KCuCrN₂ in P4̄m2 by LAK => calculated E_gap 0.00 eV